Calculated properties

compound	space group	case	functional	remark	result
monoclinic InGaZnO4	P2/m, monoclinic	defect pair of a Hf substitutional on In and a Ga vacancy (Hf_In–V_Ga), ordered cation arrangement, at the In site with 6 O nearest neighbours, mean distance 2.19 Å, net magnetization 1 μB in charge state +1 and 2 μB in charge state 0, metastable structure in charge state +1	hybrid DFT (HSE06)	may be a broken-symmetry spin state; one charge is never the lowest (negative U); from an extrapolated curve; such values missed their lab check	relaxation energy in charge state +1, from the equilibrium geometry of charge state 0 0.80 eV; SHR in charge state +1, from the geometry of charge state 0 26
monoclinic HfO2	P21/c	Mg on Hf's site next to W on Hf's site, charge 0, atom: Mg with 7 O at 2.04 to 2.38 Å, part of the defect	HSE06 ΔSCF on r²SCAN geometries	such values missed their lab check, which had only other elements; the frozen core may make Mg's shifts 10 to 20% too large	Mg 2p BE shift referenced to the magnesium-on-hafnium defect with charge -2 0.65 eV
Gd-doped orthorhombic Pbcn HfO2 with 6.25% of cation sites doped and charge-compensating O vacancies on 1.56% of O sites	-	+2% biaxial strain relative to the polar phase's (111) plane, lowest-energy orientation for this phase, one Hf30Gd2O63 SQS cell	r²SCAN+rVV10	not checked against measurements	energy above the polar Pca2_1 film 57.2 meV per formula unit
bixbyite (Ia-3) Y2O3 with a hydroxylated (111) face carrying bridging OH at an areal density of 3.1 nm⁻²	-	surface O atom (bonded to 2 Y, and to Si of the adsorbate; 0.2 Å above the adsorbate-free surface's top heavy atom) beside the adsorbed product of the step O-H* + SiH3(NiPr2) → O-SiH3* + HNiPr2, adsorbed at a surface density of 0.52 × 10¹⁴ per cm²	r²SCAN on r²SCAN+rVV10 geometries	the product may have lower forms	ground-state QTAIM charge of O -1.59 e; Q_Bader of O (final state, incl. core-hole charge) -0.90 e
wurtzite-type ZnO with cobalt substituted on 4.17% of the cation sites	-	fully relaxed Zn46Co2O48 supercell, one special quasi-random structure	hybrid DFT (HSE06)	not checked against measurements	k_t² 7.1 %
cubic BAs	-	defect pair of antisite As on the B sublattice and a B vacancy (As_B–V_B), minimum-energy configuration at every charge state	DFT (r2SCAN)	not checked against measurements	lowest eigenvalue of the elastic dipole tensor in charge state -1, with the Fermi level at the VBM (positive for lattice expansion) 6.5 eV; middle eigenvalue of the elastic dipole tensor, charge state -1, EF at the valence band maximum (positive for lattice expansion) 12.6 eV; largest principal value of the elastic dipole tensor in charge state -1 with the Fermi level at the VBM (positive for lattice expansion) 14.9 eV
(10-10) face of GaN whose topmost Ga atoms each carry one NH2 and whose topmost N atoms each carry one H	-	band of the Ga-N stretch of NH bonded to Ga and Hf (mixed with the Ga-N stretch of NH2 bonded to Ga and Hf; one mode per cell) at the reacting site after the step N-H* + HfCl4 → N-HfCl3* + HCl, slab model with a cell area of 1.0 nm²	r²SCAN+rVV10	not checked against measurements; the product may have lower forms	IR intensity per cell with the field normal to the surface 0.8 km/mol
CHC(ads) → C2(ads) + H(ads) on Ru(0001) at a F precoverage of 11.8 nm⁻²	-	periodic surface cell of 1.02 square nanometres	harmonic transition-state theory on r²SCAN+rVV10//rev-vdW-DF2	the same calculation in rev-vdW-DF2 missed its lab check on clean surfaces' barriers; the layer rearranges into a higher form than its reference, and a lower one may exist	300 °C reverse rate constant per site at unit coverages, log10(k/s⁻¹) 9.0